TaSeBr in P-1 | r2SCAN meta-GGA | D$_{calc}$: 7.39 g/cm3 | formation energy with respect to competing phases: 22 meV per atom | cohesive energy: 4.89 eV/atom
LiRhPtZn in F-43m | r2SCAN meta-GGA | D$_{calc}$: 11.76 g/cm3 | formation energy with respect to competing phases: 86 meV per atom | cohesive energy: 3.99 eV/atom | density of states at the Fermi energy: 0.45 per eV per atom
potassium rhodium telluride (K$_3$Rh$_5$Te$_{10}$) in Cm | r2SCAN meta-GGA | net magnetic moment μ: 0.00 Bohr magnetons per atom
lead chromium sulfide (PbCr$_2$S$_4$) in P2/m | r2SCAN+rVV10 | formation energy with respect to competing phases: 49 meV per atom
titanium manganese cobalt antimonide (TiMnCo$_2$Sb$_2$) in I$\bar{4}$2d | GGA-PBE | net magnetic moment μ: 0.50 Bohr magnetons per atom
lithium iron sulfide (Li$_2$Fe$_5$S$_8$) in I$\bar{4}$m2 | r2SCAN meta-GGA | formation energy: -0.61 eV/atom
zirconium aluminum boride (Zr$_6$Al$_7$B$_{16}$) in P$\bar{3}$m1 | r2SCAN meta-GGA | V/N: 11.2 Å3/atom
strontium nickel phosphide (SrNi$_2$P$_4$) in I4/mmm | r2SCAN meta-GGA | net magnetic moment μ: 0.00 Bohr magnetons per atom
lanthanum gold arsenide (LaAuAs$_2$) in P2$_1$/m | r2SCAN meta-GGA | formation energy: -0.94 eV/atom
ordered K$_{0.5}$Li$_{0.5}$BeAs in P4mm | r2SCAN meta-GGA | D$_{calc}$: 3.07 g/cm3 | formation energy with respect to competing phases: 42 meV per atom | cohesive energy: 3.16 eV/atom
tungsten oxytetrafluoride in I4 | r2SCAN+U+rVV10 | net magnetic moment μ: 0.00 Bohr magnetons per atom
potassium copper niobium sulfide (K$_2$CuNbS$_4$) in Fddd | r2SCANh | formation energy: -1.26 eV/atom